r2SCAN run on sodium zinc antimonide (space group P4/nmm, No. 129), Cu at the Zn position, substituted fraction x = 1/8 finished: DOS near EF (about ±0.4 eV) = 0.157 states/eV per atom
r2SCAN+rVV10 run on B20 manganese monosilicide(001) slab, 8.9 Å thick film (remark: doubtful: it includes the strain energy of another functional's geometry) finished: E_surf = 2.13 J/m^2
SevenNet-l3i5+D3(BJ) (machine-learned potential) run on HfSSe (space group R3m, No. 160) finished: cell volume per atom = 22.8 A^3/atom
PBE run on Cd2MnS3 (space group P3m1, No. 156), In at the Cd position (site 2 of 2), x_In = 5.56% (remark: not the ground state; doubtful: the moment doesn't fit the electron count, so bands are partly filled on this k-mesh) finished: total magnetization of the cell = 44.25 μ_B, maximum atom-resolved spin moment = 4.117 μ_B
PBEsol run on magnesium metavanadate (space group C2/m, No. 12), neutral O monovacancy (2-fold site), supercell of 27 atoms finished: total magnetization of the cell = 2 μ_B, maximum atom-resolved spin moment = 1.433 μ_B
PBE run on AgIn (space group C2/m), (100) surface, 14.4 Å film (remark: doubtful) finished: DOS near EF (about ±0.2 eV) = 0.333 states/eV per atom
r2SCAN+D4 run on rubidium hexafluoroarsenate (space group R-3, No. 148), neutral F monovacancy, 24-atom supercell, elemental reference states finished: formation energy E_f = 4.33 eV
r2SCAN run on CdMgTe2 (space group P3m1), Sb substituting for Te (next to 1 Cd and 3 Mg), 1 in 18 (remark: doubtful: the moment doesn't fit the electron count, so bands are partly filled on this k-mesh) finished: total magnetization of the cell = 0.888 μ_B, maximum atom-resolved spin moment = 0.183 μ_B
PBE run on VWCN(11-20) slab (space group R3m, No. 160), 7.6 Å thick film finished: E_surf = 2.17 J/m^2
LDA run on palladium silicide (space group I4/mmm, No. 139), neutral Pd monovacancy, biaxial ε∥ = +1.5% on (001), 24 atoms/cell finished: DOS near EF (about ±0.4 eV) = 0.432 states/eV per atom
HSE06 run on zirconium diselenide, isolated sheet finished: ionization potential (IP) = 6.17 eV
PBEsol run on Ti2ZrCN2(110) slab (space group I4/mmm, No. 139), 6.6 Å thick film finished: E_vac − EF = 3.05 eV
revPBE+D3(BJ) run on ordered AlP0.5Sb0.5 (space group P-4m2, No. 115), neutral P monovacancy, 32-atom supercell, elemental reference states (remark: doubtful: it includes the strain energy of another functional's geometry) finished: formation energy E_f = 4.18 eV
PBE run on Mg3Cd3Se4S2 (space group Cm, No. 8) finished: density ρ = 4.048 g/cm^3, average nearest-neighbor distance ⟨dNN⟩ = 2.542 Å, cell length a = 7.366 Å, unit cell dimension b = 12.77 Å, lattice constant c = 6.895 Å, β angle of the conventional unit cell = 90.02 degrees
PBE run on nickel(110) slab (space group Fm-3m, No. 225), 11.2 Å thick film finished: calculated energy band gap = 0.00 eV [measured: bulk Ni (Fm-3m): band gap 0 eV (a metal, no gap)]
PBEsol run on Cd4SSe3 (space group R3m), Au substituting for Cd (site 3 of 4), 6.25% Au (remark: doubtful: the moment doesn't fit the electron count, so bands are partly filled on this k-mesh) finished: total magnetization of the cell = 0.553 μ_B, maximum atom-resolved spin moment = 0.120 μ_B